[GGA-PBEsol] Ni6 Sn6 Ta5 (Cm): ΔEf = -0.23 eV/atom
[r2SCAN+rVV10] Ba2Pd (Fm-3m): ΔEf = -0.40 eV/atom
[our DFT code (LDA)] In4PAs3-on-AlGa3As4 stack (AlGa3As4 strain +0.5%, cation-first sequence) (remark: positive if it keeps its carrier in the second material): valence-band offset ΔEv = -0.351 eV, conduction band discontinuity = -0.532 eV
[our DFT code (PBEsol)] Si: silicon with 1 C, 1 P and 1 H added, and 1 Si removed, in charge state +2, structure 2a6bb5: ΔE vs. initial structure = 0.53 eV
[GGA-PBE] Ru (10-12) twin boundary co-doped with Al and Ge: separation work = 4.69 J/m², strengthening/embrittling energy (positive if embrittling) = 0.791 eV per solute, segregation energy of the most weakly bound solute = -1.09 eV, dilation perpendicular to the boundary plane = 0.784 Å
[r2SCAN meta-GGA] NaMgF3 (Cmcm), (131) surface: surface energy σ = 0.72 J/m²
[B3LYP-D3(BJ)] HF with HCO₂H additive (280 °C, 15000 Pa) (remark: the pressure is the additive's, beside 1,000 Pa of HF): additive-assisted transition-state energy on oxide = 0.23 eV
[VASP (PBEsol with hybrid band edges)] silicon alloyed with 5% germanium and grown at 700 °C with 10^16.1 gallium atoms per cubic centimeter: common logarithm of the number of holes per cubic centimeter = 16.10, acceptor transition level relative to the VBM = 0.0413 eV